formula	symmetry	case	functional	remark	substitution energy [eV]
scheelite-type SrMoO4	I41/a	Ta substituting for Mo, 1 in 4	r2SCAN+D3(BJ)-ATM	-	0.18
CaPt4Sn2Y	P-6m2, hexagonal	Pt-site Au (next to 3 Ca, 4 Pt, 3 Sn and 1 Y), on 1 of 16 sublattice sites	rev-vdW-DF2	doubtful: it includes the strain energy of another functional's geometry	0.24
pentatitanium trisilicide	P63/mcm, hexagonal	Ti-site Co (15-fold site), on 1 of 20 sublattice sites	hybrid DFT (HSE06)	-	2.51
La4RuZn2	C2/m	Pd substituting for Ru, 1 in 4	PET-OMat-S (machine-learned potential)	-	-0.67
Al4AsGa2Sb5	Pmm2, orthorhombic	Ga-site Pb, on 1 of 8 sublattice sites	DFT (PBEsol)	doubtful	1.15
As4Cu3MnSr2	P-4m2, tetragonal	As-site Si (site 2 of 3), on 1 of 16 sublattice sites	MACE-MPA-0 (machine-learned potential)	not the ground state	0.47
C3CrTaTi	Cm, monoclinic	Cr-site Mn (site 2 of 2), on 1 of 4 sublattice sites	DFT (PBEsol)	doubtful: the cells may differ in a second way, such as a distortion that only some of them made, so their differences needn't come from the stated change	0.10
CaIn9Y2	P4/mmm, tetragonal	In-site Ag (site 1 of 4), on 1 of 18 sublattice sites	r2SCAN+SOC	-	0.21